Computed values

According to DFT (r2SCAN), AgAuO2 in Pmmm has a mass per unit volume of 9.233 g/cm^3, an average nearest-neighbor distance of 2.098 Å, a lattice parameter along the a axis of 3.058 Å, a lattice constant b of 3.455 Å, a c lattice constant of 5.734 Å and a ⟨d⟩ from the Au site to its 4 NNs of 2.027 Å. At the DFT (r2SCAN) level, SrCaNCl in P6₃mc, #186 shows a mass per unit volume of 3.510 g/cm^3, an average nearest-neighbor distance of 2.627 Å, a lattice parameter along the a axis of 3.756 Å, a c lattice constant of 13.72 Å and a ⟨d⟩ from the Cl site to its 6 NNs of 3.050 Å. At the DFT (r2SCAN) level, LiAu2SbS4 in I-4 shows a mass per unit volume of 5.904 g/cm^3, an average nearest-neighbor distance of 2.428 Å, a lattice parameter along the a axis of 5.669 Å and a c lattice constant of 11.39 Å. At the DFT (r2SCAN) level, AlZr₃ in P6̄m2, #187 shows a mass per unit volume of 5.675 g/cm^3, an average nearest-neighbor distance of 3.066 Å, a lattice parameter along the a axis of 3.185 Å, a c lattice constant of 10.02 Å and a ⟨d⟩ from the Al site to its 12 NNs of 3.106 Å. Experiment gives AlZr3 (Pm-3m) a density of 5.971 g/cm³ (X-ray density). According to DFT (r2SCAN), ScHfAl in P4/nmm, #129 has a mass per unit volume of 6.295 g/cm^3, an average nearest-neighbor distance of 2.941 Å, a lattice parameter along the a axis of 4.164 Å, a c lattice constant of 7.621 Å and a ⟨d⟩ from the Al site to its 9 NNs of 2.960 Å. At the DFT (r2SCAN) level, Ca3MgO in Pm-3m shows a mass per unit volume of 2.186 g/cm^3, an average nearest-neighbor distance of 2.685 Å, a lattice parameter along the a axis of 4.959 Å and a ⟨d⟩ from the Ca site to its 2 NNs of 2.480 Å. At the DFT-PBEsol level, Pb₇Sn₃ in C2/m, #12 shows a mass per unit volume of 10.34 g/cm^3, an average nearest-neighbor distance of 3.385 Å, a lattice parameter along the a axis of 17.41 Å, a lattice constant b of 4.945 Å, a c lattice constant of 6.890 Å and a lattice parameter β (conventional cell) of 102.0 °. According to DFT (r2SCAN), KLu₂FeS₆ in R3̄, #148 has a mass per unit volume of 4.394 g/cm^3, an average nearest-neighbor distance of 2.482 Å, a lattice parameter along the a axis of 7.024 Å, a c lattice constant of 16.91 Å and an average distance from the S site to the atoms in its nearest-neighbour shell of 2.341 Å. At the DFT (r2SCAN) level, Ba₆Cu₂AuBi₃ in Immm, #71 shows a mass per unit volume of 6.771 g/cm^3, an average nearest-neighbor distance of 3.605 Å, a lattice parameter along the a axis of 5.896 Å, a lattice constant b of 8.342 Å, a c lattice constant of 17.70 Å and a ⟨d⟩ from the Ba site to its 8 NNs of 3.612 Å. At the DFT (r2SCAN) level, CaBeAsH in P3m1, #156 shows a mass per unit volume of 3.550 g/cm^3, an average nearest-neighbor distance of 1.877 Å, a lattice parameter along the a axis of 3.876 Å, a c lattice constant of 4.495 Å and a ⟨d⟩ from the Ca site to its 3 NNs of 2.283 Å. According to DFT (r2SCAN), LaLuH₄ in P4/nmm, #129 (2 + 2 superlattice) has a mass per unit volume of 6.989 g/cm^3, an average nearest-neighbor distance of 2.269 Å, a lattice parameter along the a axis of 3.710 Å, a c lattice constant of 10.97 Å, a La–neighbour distance averaged over the 8 closest atoms of 2.413 Å and a Lu–neighbour distance averaged over the 8 closest atoms of 2.209 Å. According to DFT (r2SCAN), ZrNiCuIn in F-43m has a mass per unit volume of 8.630 g/cm^3, an average nearest-neighbor distance of 2.737 Å, a lattice parameter along the a axis of 6.322 Å and a ⟨d⟩ from the Zr site to its 8 NNs of 2.737 Å. At the DFT (r2SCAN) level, BaSr4N2Te2 in C2/m shows a mass per unit volume of 4.484 g/cm^3, an average nearest-neighbor distance of 2.616 Å, a lattice parameter along the a axis of 14.46 Å, a lattice constant b of 5.444 Å, a c lattice constant of 7.760 Å and a lattice parameter β (conventional cell) of 110.7 °. According to DFT (r2SCAN), In₅AlP₆ in Pmm2, #25 has a mass per unit volume of 4.393 g/cm^3, an average nearest-neighbor distance of 2.492 Å, a lattice parameter along the a axis of 4.123 Å, a lattice constant b of 12.39 Å, a c lattice constant of 5.825 Å and a ⟨d⟩ from the P site to its 4 NNs of 2.527 Å. According to DFT (r2SCAN), SrNb₂O₆ in C2/m, #12 has a mass per unit volume of 4.631 g/cm^3, an average nearest-neighbor distance of 1.937 Å, a lattice parameter along the a axis of 9.989 Å, a lattice constant b of 3.869 Å, a c lattice constant of 7.540 Å and a lattice parameter β (conventional cell) of 114.6 °. As measured, SrNb2O6 (monoclinic, P21/c) has a density of 5.11 g/cm³ (298 K). At the DFT (r2SCAN) level, Ta2NbN3 in Amm2 shows a mass per unit volume of 12.73 g/cm^3, an average nearest-neighbor distance of 2.219 Å, a lattice parameter along the a axis of 2.882 Å, a lattice constant b of 2.942 Å, a c lattice constant of 15.29 Å and a ⟨d⟩ from the Nb site to its 6 NNs of 2.240 Å.